First-principles data

According to OFR2, SnTi (I4/mmm) has a D(E) averaged from about 0.2 eV below to about 0.2 eV above EF of 0.940 states/eV per atom and an average Fermi velocity of 3.280 10⁵ m/s.
According to WC+SOC, CdIr2Mo (P4/mmm) has a D(E) averaged from about 0.2 eV below to about 0.2 eV above EF of 0.582 states/eV per atom and an average Fermi velocity of 5.524 10⁵ m/s.
At the HLE17 level, HgSnBi2 (Fm-3m) (on the lattice of CdSnBi2) shows a D(E) averaged from about 0.2 eV below to about 0.2 eV above EF of 0.670 states/eV per atom and an average Fermi velocity of 7.872 10⁵ m/s.
At the r2SCAN+rVV10 level, Al4CoNi2 (R-3m) shows a D(E) averaged from about 0.2 eV below to about 0.2 eV above EF of 0.727 states/eV per atom.